First-principles data

HfPbGe2O8 (Cmm2)
functional: r2SCAN
orientationally averaged effective hole mass (harmonic average): 1.837 m0